Simulation summary

Compound  System  Functional  Remark  Result
amorphous InGaZnO₄ quenched at 270 K/ps  O atom (bonded to 3 In and 1 Ga; 2.61 Å from the defect) at interstitial H (charge +1; as a hydroxyl; nearest metals Ga at 2.4 Å, Zn at 2.6 Å, Ga at 2.6 Å, In at 2.7 Å and In at 2.7 Å)  LAK on r²SCAN geometries  such values missed their lab check; a learned potential made the glass  NQCC C_Q for ¹⁷O -2.37 MHz
amorphous 1:1:4 indium-gallium-zinc oxide  O atom (bonded to 2 In and 2 Zn; 2.90 Å from the defect) at interstitial H (charge -1; as H on metal; nearest metals Zn at 1.6 Å, Zn at 1.7 Å, Zn at 2.9 Å, Ga at 3.2 Å and In at 3.5 Å)  DFT (r2SCAN)  such values missed their lab check; a learned potential made the glass; usually not the lowest form at this charge; includes a lasting rearrangement of the glass  NQCC C_Q for ¹⁷O -2.98 MHz; asymmetry parameter of the nuclear quadrupole interaction 0.26
amorphous 1:1:2 indium-gallium-zinc oxide  O atom (neighbours Zn at 1.98 Å (which has 4 O), In at 2.12 Å (4 O), In at 2.12 Å (6 O), In at 2.35 Å (5 O); 3.92 Å from the defect) at interstitial H (charge -1; as H on metal; nearest metals In at 1.8 Å, In at 1.9 Å, Zn at 2.2 Å, Zn at 2.9 Å and Zn at 3.2 Å)  HSE06 on r²SCAN geometries  such values missed their lab check; a learned potential made the glass; usually not the lowest form at this charge; includes a lasting rearrangement of the glass; the sign means little, as η is near 1  NQCC C_Q for ¹⁷O 2.80 MHz; asymmetry parameter of the nuclear quadrupole interaction 0.99
amorphous Ga-Zn oxide (Ga:Zn = 2:1)  O atom (bonded to 2 Ga and 1 Zn; 4.00 Å from the defect) at interstitial H (charge -1; as a hydroxyl; nearest metals Zn at 2.4 Å, Zn at 2.5 Å, Zn at 2.6 Å, Zn at 2.8 Å and Ga at 2.8 Å)  DFT (r2SCAN)  such values missed their lab check; a learned potential made the glass; metals trap two of the electrons, and in HSE06 such forms are almost never as stable as charge +1; includes a lasting rearrangement of the glass  NQCC C_Q for ¹⁷O 5.33 MHz; asymmetry parameter of the nuclear quadrupole interaction 0.59
amorphous 1:3:2 indium-gallium-zinc oxide  O atom (bonded to 1 In, 1 Ga and 2 Zn at 1.86 to 2.27 Å), defect-free, quenched sample 4  r²SCAN with semicore states  such values missed their lab check; a learned potential made the glass  NQCC C_Q for ¹⁷O -2.62 MHz
amorphous Ga-Zn oxide (Ga:Zn = 1:5)  O atom (bonded to 2 Ga and 2 Zn; 3.46 Å from the defect) at an O vacancy (charge +2; the missing O was bonded to 1 Ga and 2 Zn; nearest metals Zn at 2.0 Å, Ga at 2.0 Å, Zn at 2.5 Å, Zn at 3.2 Å and Ga at 3.2 Å)  LAK on r²SCAN geometries  such values missed their lab check; a learned potential made the glass  NQCC C_Q for ¹⁷O -2.29 MHz